Relaxed structures from a DFT study of these cases:
- pentakis(dimethylamido)tantalum adsorbed on a disordered RuO2 layer on Ru(0001), with 3.8 OH per nm² (a model of ruthenium's native oxide)
- the reaction O-H* + Ta(NMe2)5 → O-Ta(NMe2)4* + HNMe2 (Ta(NMe2)5 = pentakis(dimethylamido)tantalum) on a disordered RuO2 layer on Ru(0001), with 3.8 OH per nm² (a model of ruthenium's native oxide)
- the reaction Ta(NMe2)5 → C10H29N5Ta* + H* (by C-H scission; Ta(NMe2)5 = pentakis(dimethylamido)tantalum) on a disordered RuO2 layer on Ru(0001), with 3.8 OH per nm² (a model of ruthenium's native oxide)

They can include metastable forms and reference structures, such as a clean host or a free molecule. Learned potentials proposed many of the starting structures, and made any amorphous part.

A slab (C10H36N5O35Ru91Ta, net moment 2.4 μB), relaxed in r2SCAN+rVV10 with the first 25 atoms held:
178
Lattice="13.485 0 0 -6.7425 11.6784 0 0 0 32.5" pbc="T T F"
Ru 1.348 0.779 6
Ru 4.045 0.779 6
Ru 6.742 0.779 6
Ru 9.44 0.779 6
Ru 12.136 0.779 6
Ru 0 3.114 6
Ru 2.697 3.114 6
Ru 5.394 3.114 6
Ru 8.091 3.114 6
Ru 10.788 3.114 6
Ru -1.348 5.45 6
Ru 1.348 5.45 6
Ru 4.045 5.45 6
Ru 6.742 5.45 6
Ru 9.44 5.45 6
Ru -2.697 7.786 6
Ru 0 7.786 6
Ru 2.697 7.786 6
Ru 5.394 7.786 6
Ru 8.091 7.786 6
Ru -4.045 10.121 6
Ru -1.348 10.121 6
Ru 1.348 10.121 6
Ru 4.045 10.121 6
Ru 6.742 10.121 6
Ru 5.387 1.562 8.029
Ru 1.338 3.899 8.026
Ru 4.035 3.901 8.04
Ru 9.432 3.878 8.015
Ru -2.681 6.225 8.023
Ru -0.018 6.244 8.034
Ru -4.044 8.544 8.041
Ru -1.348 8.569 8.049
Ru 1.354 8.567 8.035
Ru 6.743 8.558 8.019
Ru -5.371 10.917 8.039
Ru -2.7 10.889 8.037
Ru 0.004 1.539 8.068
Ru 8.099 1.548 8.066
Ru 10.784 1.543 8.075
Ru 2.668 1.567 8.072
Ru -1.36 3.896 8.058
Ru 6.745 3.882 8.062
Ru 2.73 6.235 8.053
Ru 5.411 6.207 8.075
Ru 8.073 6.237 8.055
Ru 4.073 8.59 8.066
Ru 0 10.894 8.059
Ru 2.715 10.888 8.102
Ru 5.396 10.914 8.069
Ru 9.437 5.42 10.035
Ru 1.344 5.529 10.029
Ru 6.684 0.754 10.111
Ru 4.035 0.871 10.096
Ru 5.389 3.087 10.108
Ru 8.096 3.058 10.115
Ru 10.743 3.092 10.059
Ru -0.033 3.19 10.076
Ru 2.602 3.171 10.138
Ru 6.772 5.358 10.149
Ru -2.69 7.737 10.089
Ru 5.425 7.691 10.145
Ru -0.019 7.799 10.111
Ru 2.776 7.794 10.097
Ru 8.166 7.779 10.128
Ru 1.252 10.027 10.145
Ru -3.986 10.062 10.104
Ru 6.83 10.254 10.066
Ru 1.313 0.837 10.208
Ru 9.433 0.85 10.202
Ru 12.168 0.809 10.192
Ru -1.304 5.44 10.166
Ru 4.102 5.453 10.16
Ru -1.298 10.129 10.15
Ru 4.257 10.049 10.279
O 2.609 10.767 11.387
O -0.593 4.281 11.775
O -2.722 9.883 11.828
O 6.573 0.562 12.032
O 3.985 1.311 11.97
O 8.866 2.173 11.952
O 9.492 5.124 11.953
O 1.183 6.112 11.992
O 5.698 7.382 12.048
O 2.236 3.478 12.106
O 8.452 7.652 12.13
O 2.979 7.971 12.07
O 1.291 1.013 12.244
O 11.894 1.093 12.22
Ru 6.825 8.92 12.246
O 5.08 9.948 12.224
Ru 4.108 3.275 12.342
O 6.877 4.791 12.291
Ru -3.917 11.505 12.337
O 4.153 5.293 12.405
Ru 6.522 11.346 12.379
Ru 6.844 2.461 12.459
Ru -3.005 8.04 12.638
Ru -2.16 5.512 12.712
Ru -0.285 7.509 12.677
Ru 1.687 9.385 12.669
Ru -0.823 10.431 12.777
O -5.395 10.254 12.921
Ru 0.86 4.572 13.146
O 10.971 3.685 13.287
Ru 8.243 5.862 13.262
Ru 2.656 6.459 13.252
Ru 5.781 5.979 13.485
O 5.317 2.724 13.563
O -1.444 8.707 13.611
Ru 12.068 2.13 13.799
Ru 9.298 2.781 13.77
O -0.547 5.844 13.791
O -3.402 6.539 13.829
O 1.286 7.844 13.832
O 0.744 10.571 13.807
O -2.437 11.288 13.869
H 4.575 0.521 14.068
H 7.734 0.75 14.091
O 0.137 3.039 14.06
O 7.64 1.716 14.237
H 4.103 9.657 14.215
O 7.131 7.036 14.347
O 13.018 0.387 14.405
O 8.416 4.283 14.351
O 4.276 7.022 14.391
O 2.266 4.916 14.602
H 0.416 0.659 14.696
O 10.558 1.939 14.882
H 6.364 4.126 14.966
O 5.672 4.806 14.998
H 2.571 9.728 15.158
C 3.629 9.98 15.155
H 3.73 11.078 15.177
H 4.208 6.822 15.339
H 1.811 5.257 15.383
H 6.071 8.662 15.492
H 6.027 10.411 15.723
H 0.198 8.218 15.966
C 5.719 9.458 16.166
H 0.819 10.613 16.214
N 4.283 9.398 16.294
H 3.855 4.935 16.551
H 6.119 6.163 16.866
C 0.499 8.097 17.012
H 6.202 9.323 17.133
H 0.802 7.059 17.164
C 1.192 10.399 17.222
N 1.588 9.002 17.342
H 2.452 5.597 17.446
H 2.034 11.065 17.424
C 3.535 5.444 17.466
N 4.221 6.717 17.624
H -0.371 8.291 17.651
H 4.322 11.388 17.666
C 5.66 6.525 17.794
H 0.393 10.631 17.938
Ta 3.336 8.461 18.027
H 6.145 7.456 18.087
H 3.757 4.778 18.31
H 5.849 5.778 18.576
C 4.687 11.168 18.668
H 5.772 11.338 18.674
N 4.367 9.807 19.069
H 10.979 0.209 19.364
N 2.472 7.603 19.665
H 0.857 8.951 19.736
H 3.935 6.139 20.054
C 1.315 8.167 20.337
C 4.857 9.554 20.415
C 3.016 6.537 20.482
H 0.558 7.394 20.537
H 5.936 9.752 20.473
H 2.298 5.712 20.594
H 4.687 8.522 20.713
H 4.363 10.208 21.147
H 1.592 8.602 21.309
H 3.247 6.892 21.498

A slab (C8H29N4O35Ru91Ta, net moment 6.5 μB), relaxed in r2SCAN+rVV10 with the first 25 atoms held:
168
Lattice="13.485 0 0 -6.7425 11.6784 0 0 0 32.5" pbc="T T F"
Ru 1.348 0.779 6
Ru 4.045 0.779 6
Ru 6.742 0.779 6
Ru 9.44 0.779 6
Ru 12.136 0.779 6
Ru 0 3.114 6
Ru 2.697 3.114 6
Ru 5.394 3.114 6
Ru 8.091 3.114 6
Ru 10.788 3.114 6
Ru -1.348 5.45 6
Ru 1.348 5.45 6
Ru 4.045 5.45 6
Ru 6.742 5.45 6
Ru 9.44 5.45 6
Ru -2.697 7.786 6
Ru 0 7.786 6
Ru 2.697 7.786 6
Ru 5.394 7.786 6
Ru 8.091 7.786 6
Ru -4.045 10.121 6
Ru -1.348 10.121 6
Ru 1.348 10.121 6
Ru 4.045 10.121 6
Ru 6.742 10.121 6
Ru 5.388 1.561 8.028
Ru 1.336 3.899 8.027
Ru 4.039 3.905 8.038
Ru 6.74 3.888 8.042
Ru 9.433 3.887 8.023
Ru -2.681 6.218 8.032
Ru -0.026 6.24 8.042
Ru -4.042 8.546 8.039
Ru -1.345 8.569 8.047
Ru 1.352 8.565 8.036
Ru 6.745 8.562 8.019
Ru -5.368 10.916 8.039
Ru -2.701 10.888 8.038
Ru 0.006 1.545 8.07
Ru 8.101 1.548 8.065
Ru 10.785 1.531 8.08
Ru 2.673 1.563 8.065
Ru -1.356 3.898 8.063
Ru 2.73 6.236 8.051
Ru 5.413 6.212 8.075
Ru 8.081 6.233 8.063
Ru 4.076 8.592 8.067
Ru 0 10.892 8.061
Ru 2.715 10.882 8.087
Ru 5.393 10.914 8.062
Ru 1.347 5.524 10.028
Ru 6.829 10.229 10.049
Ru 6.681 0.749 10.109
Ru 4.041 0.865 10.102
Ru 5.373 3.094 10.098
Ru 8.12 3.054 10.112
Ru 10.742 3.083 10.063
Ru -0.028 3.181 10.082
Ru 2.622 3.167 10.117
Ru 6.781 5.352 10.147
Ru 9.443 5.414 10.067
Ru -2.687 7.733 10.082
Ru 5.434 7.705 10.149
Ru -0.016 7.795 10.114
Ru 2.776 7.796 10.093
Ru 8.173 7.784 10.13
Ru -3.987 10.067 10.107
Ru 1.313 0.817 10.186
Ru 12.178 0.832 10.192
Ru 9.423 0.852 10.209
Ru -1.305 5.444 10.221
Ru 4.104 5.456 10.156
Ru 1.251 10.023 10.151
Ru -1.302 10.127 10.155
Ru 4.245 10.066 10.268
O 2.599 10.764 11.393
O 8.864 2.2 11.799
O -0.65 4.254 11.798
O -2.727 9.853 11.831
O 6.584 0.576 12.033
O 3.996 1.308 11.976
O 9.524 5.063 12.011
O 1.201 6.072 11.989
O 11.931 1.177 12.148
O 2.273 3.46 12.093
O 5.715 7.405 12.051
O 8.479 7.666 12.129
O 2.987 7.972 12.061
O 1.295 0.988 12.226
Ru 6.85 8.951 12.232
O 5.101 9.969 12.19
Ru 4.144 3.259 12.341
O 6.887 4.823 12.28
Ru 6.879 2.469 12.441
O 4.166 5.291 12.386
Ru 6.493 11.411 12.428
Ru -3.914 11.492 12.35
Ru -2.968 7.997 12.627
Ru -0.264 7.457 12.669
Ru 1.681 9.378 12.686
Ru -2.149 5.444 12.799
Ru -0.821 10.435 12.781
O -5.407 10.272 12.955
Ru 0.879 4.523 13.133
Ru 2.683 6.456 13.238
Ru 8.236 5.893 13.259
Ru 5.78 6.007 13.48
O 5.354 2.723 13.59
O -1.412 8.686 13.582
O 11.004 3.669 13.701
O -0.502 5.813 13.822
O -3.402 6.545 13.85
O 1.294 7.819 13.826
O 0.737 10.569 13.812
Ru 9.258 2.883 13.927
O 0.212 3.002 13.921
O -2.433 11.282 13.869
H 4.579 0.519 14.05
H 3.863 10.85 13.982
H 7.797 0.783 14.096
Ru 12.195 1.992 14.07
O 7.623 1.739 14.238
O 12.892 0.262 14.284
O 7.145 7.049 14.342
O 8.359 4.398 14.47
O 4.275 6.984 14.452
H 3.1 9.311 14.522
O 10.341 1.299 14.556
O 2.299 4.894 14.584
H 4.822 9.54 14.698
C 3.868 10.074 14.738
H 5.758 3.946 14.787
O 5.609 4.877 15.022
H 4.225 6.439 15.255
H 1.838 5.245 15.357
N -1.3 2.253 16.127
H 10.885 3.939 16.089
N 3.613 10.621 16.056
H -0.894 4.329 16.163
H 0.763 2.642 16.281
H 0.325 0.934 16.39
Ta 10.515 0.836 16.513
C -1.652 3.626 16.528
H 6.817 0.852 16.565
C 0.025 1.939 16.681
H 7.679 3.155 16.659
H 2.506 8.97 16.704
H 4.242 8.86 17.037
C 3.386 9.545 17.015
H 1.121 11.177 17.011
N 8.764 1.402 17.12
C 7.605 0.527 17.253
H 9.287 3.444 17.328
C 8.415 2.792 17.385
H -1.703 3.699 17.622
H 6.043 10.858 17.555
H 0.002 2.022 17.771
H 3.214 9.94 18.015
N 11.282 0.44 18.332
H 7.215 0.572 18.277
H 7.992 2.885 18.393
C 5.694 11.253 18.511
H 13.274 0.097 18.991
H 5.431 10.401 19.151
H 9.927 1.553 19.49
C 10.817 0.937 19.613
H 11.589 1.538 20.114
H 10.571 0.104 20.288

A slab (C8H29N4O35Ru91Ta, net moment 5 μB), relaxed in r2SCAN+rVV10 with the first 25 atoms held:
168
Lattice="13.485 0 0 -6.7425 11.6784 0 0 0 32.5" pbc="T T F"
Ru 1.348 0.779 6
Ru 4.045 0.779 6
Ru 6.742 0.779 6
Ru 9.44 0.779 6
Ru 12.136 0.779 6
Ru 0 3.114 6
Ru 2.697 3.114 6
Ru 5.394 3.114 6
Ru 8.091 3.114 6
Ru 10.788 3.114 6
Ru -1.348 5.45 6
Ru 1.348 5.45 6
Ru 4.045 5.45 6
Ru 6.742 5.45 6
Ru 9.44 5.45 6
Ru -2.697 7.786 6
Ru 0 7.786 6
Ru 2.697 7.786 6
Ru 5.394 7.786 6
Ru 8.091 7.786 6
Ru -4.045 10.121 6
Ru -1.348 10.121 6
Ru 1.348 10.121 6
Ru 4.045 10.121 6
Ru 6.742 10.121 6
Ru 5.386 1.561 8.026
Ru 1.334 3.899 8.019
Ru 4.04 3.905 8.036
Ru 9.434 3.883 8.018
Ru -2.682 6.224 8.023
Ru -0.022 6.244 8.034
Ru 2.731 6.24 8.05
Ru -4.046 8.546 8.046
Ru -1.352 8.566 8.046
Ru 1.353 8.567 8.039
Ru 6.745 8.564 8.028
Ru -5.375 10.916 8.041
Ru -2.702 10.891 8.036
Ru 0.002 1.54 8.073
Ru 8.1 1.546 8.06
Ru 10.789 1.536 8.078
Ru 2.668 1.563 8.063
Ru -1.36 3.899 8.058
Ru 6.746 3.886 8.058
Ru 5.413 6.213 8.076
Ru 8.075 6.24 8.058
Ru 4.076 8.592 8.07
Ru 0.002 10.892 8.061
Ru 2.718 10.888 8.099
Ru 5.401 10.913 8.068
Ru 9.44 5.421 10.043
Ru 1.344 5.528 10.017
Ru 6.68 0.752 10.101
Ru 4.033 0.867 10.092
Ru 5.396 3.084 10.099
Ru 8.094 3.057 10.098
Ru 10.738 3.09 10.061
Ru -0.029 3.187 10.072
Ru 2.614 3.173 10.105
Ru 6.776 5.357 10.145
Ru -2.696 7.731 10.088
Ru -0.025 7.804 10.11
Ru 2.782 7.799 10.101
Ru 8.165 7.781 10.144
Ru -3.975 10.06 10.114
Ru -1.302 10.13 10.136
Ru 6.833 10.269 10.085
Ru 1.32 0.836 10.2
Ru 9.429 0.849 10.199
Ru 12.177 0.835 10.22
Ru -1.307 5.451 10.186
Ru 4.103 5.458 10.154
Ru 5.429 7.698 10.159
Ru 1.25 10.025 10.155
Ru 4.258 10.056 10.287
O 2.607 10.769 11.384
O -0.619 4.296 11.768
O 8.861 2.128 11.92
O -2.81 9.831 11.852
O 6.545 0.549 12.015
O 3.977 1.3 11.966
O 9.527 5.061 11.956
O 1.179 6.144 11.961
O 2.271 3.493 12.062
O 5.694 7.386 12.064
O 8.435 7.625 12.149
O 2.999 7.984 12.073
O 1.292 1.016 12.233
O 11.94 1.18 12.178
O 5.063 9.972 12.225
Ru 4.135 3.265 12.324
O 6.88 4.773 12.273
Ru 6.815 8.936 12.253
O 4.166 5.285 12.364
Ru 6.475 11.402 12.408
Ru -3.939 11.505 12.358
Ru 6.818 2.445 12.453
Ru -3.016 7.978 12.644
Ru -0.294 7.507 12.681
Ru 1.691 9.391 12.699
Ru -2.146 5.443 12.75
Ru -0.87 10.398 12.754
O -5.441 10.288 12.947
Ru 0.905 4.581 13.091
Ru 2.665 6.448 13.216
Ru 8.258 5.806 13.262
O 10.955 3.645 13.49
Ru 5.798 5.946 13.479
O 5.296 2.7 13.579
O -1.468 8.681 13.61
Ru 9.204 2.699 13.751
O -0.515 5.826 13.8
O -3.401 6.489 13.85
O 1.285 7.834 13.826
O 0.679 10.569 13.793
O 0.272 3.049 13.851
O -2.458 11.271 13.864
Ru 12.168 2.169 14.023
H 4.569 0.5 14.066
H 7.667 0.678 14.059
H 3.074 9.764 14.102
O 7.561 1.648 14.203
O 12.91 0.361 14.437
O 8.397 4.229 14.365
O 7.152 6.96 14.364
H 5.541 8.938 14.353
O 4.257 6.856 14.452
O 2.315 4.887 14.551
O 10.392 1.472 14.662
H 6.39 4.124 15.003
O 5.661 4.764 14.978
H 4.182 6.295 15.241
H 1.853 5.218 15.333
C 3.193 9.771 15.263
C 5.541 9.299 15.392
H 3.006 8.729 15.536
H 6.507 9.75 15.598
N 4.466 10.237 15.599
H 2.397 10.429 15.61
H -5.576 11.488 15.823
N -1.32 2.72 16.05
H 10.238 3.619 16.046
H -1.905 4.758 15.954
H 5.426 8.407 16.017
Ta 11.681 0.513 16.055
H 0.771 2.406 16.204
H 0.261 4.102 16.259
C 11.249 3.81 16.392
C 0.003 3.082 16.568
H 9.032 2.125 16.703
C -5.67 11.527 16.907
H 8.09 0.722 17.205
N 13.19 0.164 17.307
H 1.772 0.602 17.294
H -5.368 10.558 17.324
N 10.178 0.494 17.393
C 8.984 1.319 17.43
H 11.219 3.917 17.482
H -0.019 3.053 17.663
H 2.394 10.449 18.033
H 4.147 10.392 18.282
C 3.276 11.046 18.303
H 8.845 1.76 18.426
C 13.129 0.315 18.753
H 12.142 0.641 19.073
H 0.379 1.057 19.089
H 6.63 11.047 19.254
H 3.129 11.4 19.332

A slab (C10H36N5O35Ru91Ta, net moment 6.7 μB), relaxed in r2SCAN+rVV10 with the first 25 atoms held:
178
Lattice="13.485 0 0 -6.7425 11.6784 0 0 0 32.5" pbc="T T F"
Ru 1.348 0.779 6
Ru 4.045 0.779 6
Ru 6.742 0.779 6
Ru 9.44 0.779 6
Ru 12.136 0.779 6
Ru 0 3.114 6
Ru 2.697 3.114 6
Ru 5.394 3.114 6
Ru 8.091 3.114 6
Ru 10.788 3.114 6
Ru -1.348 5.45 6
Ru 1.348 5.45 6
Ru 4.045 5.45 6
Ru 6.742 5.45 6
Ru 9.44 5.45 6
Ru -2.697 7.786 6
Ru 0 7.786 6
Ru 2.697 7.786 6
Ru 5.394 7.786 6
Ru 8.091 7.786 6
Ru -4.045 10.121 6
Ru -1.348 10.121 6
Ru 1.348 10.121 6
Ru 4.045 10.121 6
Ru 6.742 10.121 6
Ru 5.384 1.56 8.025
Ru 1.335 3.897 8.024
Ru 4.037 3.906 8.037
Ru 6.739 3.884 8.045
Ru 9.433 3.886 8.02
Ru -2.678 6.221 8.031
Ru -0.023 6.242 8.043
Ru 2.729 6.24 8.05
Ru -4.042 8.542 8.044
Ru -1.347 8.561 8.049
Ru 1.352 8.568 8.041
Ru 6.745 8.559 8.023
Ru -5.373 10.916 8.037
Ru -2.704 10.89 8.034
Ru 0.002 1.537 8.082
Ru 10.793 1.54 8.074
Ru 2.667 1.562 8.065
Ru 8.098 1.551 8.056
Ru -1.355 3.9 8.06
Ru 5.413 6.216 8.072
Ru 8.08 6.238 8.058
Ru 4.076 8.591 8.071
Ru 0 10.892 8.052
Ru 2.721 10.89 8.094
Ru 5.397 10.918 8.067
Ru 1.348 5.521 10.027
Ru 6.681 0.745 10.093
Ru 4.035 0.858 10.092
Ru 5.374 3.086 10.093
Ru 8.104 3.06 10.095
Ru 10.743 3.09 10.057
Ru -0.029 3.184 10.081
Ru 2.621 3.171 10.111
Ru 6.777 5.35 10.139
Ru 9.45 5.413 10.053
Ru -2.691 7.726 10.091
Ru -0.015 7.806 10.131
Ru 2.78 7.794 10.104
Ru 8.172 7.776 10.138
Ru 1.252 10.04 10.138
Ru -3.972 10.053 10.112
Ru -1.301 10.129 10.129
Ru 6.829 10.259 10.067
Ru 1.32 0.829 10.212
Ru 12.169 0.833 10.248
Ru 9.431 0.851 10.184
Ru -1.302 5.448 10.215
Ru 4.105 5.452 10.153
Ru 5.431 7.695 10.156
Ru 4.257 10.051 10.283
O 2.618 10.779 11.36
O -0.622 4.246 11.792
O -2.807 9.805 11.849
O 8.847 2.285 11.877
O 6.546 0.521 12.003
O 3.988 1.274 11.973
O 9.586 5.007 11.973
O 1.192 6.072 11.99
O 2.289 3.462 12.077
O 5.699 7.374 12.057
O 8.453 7.617 12.136
O 3.007 7.937 12.067
O 1.303 1.006 12.243
O 11.921 1.16 12.228
O 6.871 4.77 12.235
Ru 6.824 8.918 12.235
O 5.078 9.95 12.228
Ru 6.83 2.409 12.427
Ru 4.154 3.218 12.357
O 4.175 5.251 12.381
Ru 6.478 11.392 12.372
Ru -3.93 11.482 12.361
Ru -3.012 7.949 12.645
Ru -0.298 7.455 12.686
Ru 1.721 9.362 12.663
Ru -0.852 10.35 12.732
Ru -2.113 5.408 12.807
O -5.44 10.272 12.917
Ru 0.905 4.507 13.122
Ru 8.268 5.773 13.216
Ru 2.681 6.415 13.232
Ru 5.806 5.947 13.471
O 5.354 2.653 13.595
O -1.455 8.644 13.607
H 2.91 9.859 13.61
O 11.068 3.653 13.716
Ru 9.391 2.632 13.794
O -0.467 5.786 13.842
O 1.31 7.833 13.826
O 0.696 10.543 13.781
H 7.756 0.602 13.942
O 0.27 2.945 13.877
O -3.403 6.465 13.859
O -2.442 11.237 13.862
H 4.593 0.466 14.052
O 7.705 1.578 14.097
Ru 12.179 2.068 14.2
O 8.394 4.139 14.227
O 7.173 6.951 14.329
O 12.865 0.146 14.408
O 4.288 6.909 14.46
O 2.309 4.87 14.589
H 5.343 11.322 14.69
H 6.316 4.049 14.928
O 5.681 4.777 14.991
O 10.371 1.517 15.136
H 1.828 5.247 15.338
H 4.22 6.359 15.257
H 3.183 9.098 15.628
H 2.412 10.794 15.723
H 10.4 4.509 15.798
H -1.177 4.563 15.874
C 3.271 10.153 15.898
H 1.103 1.966 16.008
H 5.287 8.782 15.962
N -0.943 2.467 16.217
H 0.455 4.041 16.266
H 6.38 10.127 16.334
H 7.624 1.773 16.409
N 4.334 10.637 16.407
H 7.267 0.05 16.51
H 0.078 0.629 16.525
C -0.603 3.876 16.487
H 8.891 5.091 16.466
C 0.243 1.696 16.632
C 5.425 9.667 16.59
C 9.862 4.663 16.728
C 7.6 0.923 17.088
Ta 10.525 1.68 17.095
H -3.073 5.387 17.341
N 9.668 3.411 17.465
H -0.769 4.104 17.547
H 5.465 9.36 17.637
N 8.902 0.693 17.703
H 0.475 1.933 17.674
H 6.846 1.109 17.864
H 7.721 3.985 18.005
H 1.703 10.376 18.196
H 6.099 11.361 18.199
C 8.644 3.634 18.481
C 2.072 11.297 18.668
N 11.508 1.204 18.776
H 8.432 2.725 19.037
C 12.48 0.179 19.089
H 3.045 11.09 19.108
H 8.969 4.414 19.182
H 1.362 11.552 19.467
H -0.142 0.605 19.617
H 10.447 2.7 19.839
H 5.298 11.099 19.754
C 11.134 1.878 20.014
H 12.025 2.286 20.508
H 10.662 1.174 20.715

A slab (C10H36N5O35Ru91Ta, net moment 4.7 μB), relaxed in r2SCAN+rVV10 with the first 25 atoms held:
178
Lattice="13.485 0 0 -6.7425 11.6784 0 0 0 32.5" pbc="T T F"
Ru 1.348 0.779 6
Ru 4.045 0.779 6
Ru 6.742 0.779 6
Ru 9.44 0.779 6
Ru 12.136 0.779 6
Ru 0 3.114 6
Ru 2.697 3.114 6
Ru 5.394 3.114 6
Ru 8.091 3.114 6
Ru 10.788 3.114 6
Ru -1.348 5.45 6
Ru 1.348 5.45 6
Ru 4.045 5.45 6
Ru 6.742 5.45 6
Ru 9.44 5.45 6
Ru -2.697 7.786 6
Ru 0 7.786 6
Ru 2.697 7.786 6
Ru 5.394 7.786 6
Ru 8.091 7.786 6
Ru -4.045 10.121 6
Ru -1.348 10.121 6
Ru 1.348 10.121 6
Ru 4.045 10.121 6
Ru 6.742 10.121 6
Ru 5.388 1.562 8.032
Ru 1.336 3.899 8.025
Ru 9.426 3.881 8.019
Ru -2.678 6.223 8.029
Ru -0.026 6.241 8.042
Ru 2.723 6.239 8.05
Ru 8.085 6.246 8.036
Ru -4.044 8.549 8.047
Ru -1.354 8.565 8.046
Ru 1.347 8.568 8.036
Ru 6.744 8.561 8.025
Ru -5.372 10.916 8.038
Ru -2.706 10.895 8.039
Ru 0.005 1.539 8.076
Ru 10.799 1.533 8.059
Ru 2.672 1.566 8.067
Ru 8.096 1.551 8.065
Ru -1.352 3.902 8.052
Ru 4.045 3.9 8.054
Ru 6.745 3.875 8.056
Ru 5.396 6.222 8.059
Ru 4.073 8.595 8.07
Ru -0.003 10.894 8.06
Ru 2.708 10.876 8.087
Ru 5.397 10.92 8.066
Ru 9.438 5.424 10.032
Ru 1.339 5.524 10.026
Ru 6.679 0.746 10.107
Ru 4.037 0.876 10.108
Ru 8.075 3.049 10.144
Ru 5.411 3.082 10.12
Ru 10.708 3.06 10.059
Ru -0.038 3.185 10.078
Ru 2.611 3.178 10.119
Ru 6.761 5.406 10.083
Ru -2.702 7.723 10.094
Ru -0.03 7.802 10.111
Ru 2.768 7.8 10.098
Ru 8.156 7.78 10.14
Ru 1.246 10.032 10.141
Ru -3.972 10.059 10.12
Ru -1.303 10.127 10.13
Ru 6.825 10.258 10.063
Ru 1.332 0.83 10.202
Ru 9.448 0.831 10.168
Ru 12.19 0.839 10.24
Ru -1.314 5.444 10.227
Ru 4.088 5.464 10.151
Ru 5.413 7.708 10.154
Ru 4.241 10.072 10.279
O 2.576 10.761 11.405
O 9.488 2.356 11.662
O -0.614 4.234 11.79
O 9.508 5.046 11.934
O -2.822 9.794 11.869
O 6.481 0.533 12.025
O 3.988 1.312 11.99
O 1.168 6.087 11.985
O 2.286 3.476 12.074
O 6.732 5.091 12.056
O 5.607 7.471 12.089
O 2.955 7.968 12.077
O 1.316 1.023 12.232
O 11.971 1.178 12.202
O 8.425 7.63 12.171
Ru 6.801 8.964 12.245
O 5.065 10.002 12.201
Ru 4.159 3.247 12.38
O 4.119 5.293 12.375
Ru 6.495 11.415 12.375
Ru -3.922 11.502 12.362
Ru 6.88 2.315 12.706
Ru -0.326 7.438 12.679
Ru -3.03 7.929 12.662
Ru 1.631 9.341 12.655
Ru -0.895 10.356 12.749
Ru -2.169 5.376 12.777
O -5.431 10.284 12.918
Ru 0.896 4.526 13.125
Ru 8.171 5.795 13.148
Ru 2.64 6.447 13.245
Ru 5.729 6.054 13.457
Ru 9.337 2.504 13.585
O -1.479 8.634 13.618
O 5.311 2.641 13.704
O 11 3.642 13.661
O 8 3.839 13.681
O -0.53 5.776 13.808
O -3.448 6.404 13.837
O 1.249 7.815 13.828
O 0.679 10.521 13.786
O 0.273 2.995 13.932
O -2.466 11.242 13.875
H 7.78 0.387 14.06
H 4.565 0.466 14.088
O 7.775 1.379 14.207
Ru 12.183 2.102 14.187
O 13.005 0.297 14.396
O 7.191 6.881 14.388
O 4.22 6.996 14.466
H 4.707 9.709 14.466
H 3.282 10.76 14.516
O 2.304 4.888 14.586
H 5.557 3.945 14.726
O 10.377 1.495 14.846
O 5.574 4.886 14.977
H 5.659 11.502 15.033
C 3.936 10.128 15.122
H 4.178 6.448 15.267
H 1.843 5.213 15.372
H 3.363 9.271 15.492
H 9.617 3.967 15.618
H -1.94 4.339 16
H 1.011 2.277 16.118
H -0.182 4.295 16.094
N -1.111 2.397 16.221
H 6.277 9.708 16.215
N 4.523 10.904 16.217
H 6.656 0.197 16.374
H 8.025 3.981 16.386
H 1.136 9.893 16.399
C -1.103 3.843 16.48
H 0.209 0.778 16.614
C 9.108 3.949 16.581
C 0.177 1.861 16.695
H 7.38 1.753 16.788
Ta 10.401 1.035 16.865
C 5.502 10.069 16.906
N 8.645 0.076 17.045
C 7.329 0.708 17.074
H 9.368 4.882 17.101
C 1.697 10.324 17.238
H 5.026 9.172 17.329
H 2.638 9.792 17.34
N 9.487 2.794 17.371
H -1.151 4.04 17.556
H 0.313 2.142 17.743
H 5.981 10.622 17.712
H 6.884 0.622 18.075
H 1.106 10.157 18.149
H 7.835 3.141 18.641
N 11.155 0.806 18.71
C 8.915 2.957 18.702
H -1.526 2.732 18.94
H 3.642 10.538 18.969
H 9.359 3.826 19.208
H 9.075 2.072 19.314
C 11.866 1.798 19.488
C 4.119 11.33 19.54
H -0.616 1.45 19.769
H 5.035 10.922 19.988
H 11.325 2.01 20.421
H 3.447 11.608 20.366
